{"compound": "Li₂Co(CO₃)₂·4H₂O", "space_group": "C2/c", "method": "HSE", "calculated smallest direct gap [eV]": 5.14}